RbLaS2 (R-3m), under biaxial strain of +2% in the (0001) plane by WC (remark: without LO-TO splitting) → highest phonon wavenumber at q = 0 (without LO–TO splitting) 235 cm-1
VHfS2Se2, 2D sheet, ε_biax = +1% in plane by PBE (remark: doubtful) → DOS within ~0.2 eV of E_F 0.499 states/eV per atom, largest single-site spin moment (m_max) 1.177 μ_B, strain energy E_s 1.607 meV per atom, average in-plane stress (tensile positive) 0.752 N/m